First-principles data

monoclinic Al7ScN8 (Cm), Ni_Al defect, ordered-alloy cell, site 2a, N coordination number 4, mean interatomic distance to these N atoms 1.91 Å / r2SCAN (remark: this charge state isn't settled) / distance from the Ni atom to its nearest neighbour, N (charge +2): 1.81 Å / displacement of the Ni atom from the lattice site (charge +2): 0.08 Å / distance from the Ni atom to its nearest neighbour, N (charge +1): 1.88 Å / displacement of the Ni atom from the lattice site (charge +1): 0.10 Å